crystal  symmetry  method  remark  net moment [μB/atom]
orthorhombic Ag2CrO4  -  r2SCAN+rVV10  -  0.0
La2SBr2  R-3m  rev-vdW-DF2  -  0.0
Pb3O4 (lead oxide)  Pbam  HSE06 hybrid DFT  -  0.0
trigonal GeSb4Te7  -  r2SCAN+rVV10  -  0.0
V2O5  C2/m  r2SCAN+D4  -  0.0
π-ErBO3  -  r2SCAN+rVV10  4f moments left out  0.0
V2OF5  P1  r2SCAN meta-GGA  -  0.4
Rb2AgScCl6 (rubidium silver scandium chloride)  Fm-3m  r2SCAN meta-GGA  -  0.0